Simulation summary

Crystal  Symmetry  Functional  Result
Co7SnAl4  P-3m1  PBEsol  net magnetic moment 0.59 μB/atom
Cu2Ni4Co  C2/m, monoclinic  r2SCAN  longitudinal speed of sound in a polycrystal 5.813 km/s; transverse speed of sound in a polycrystal 3.018 km/s; elastic Debye temperature 455.0 K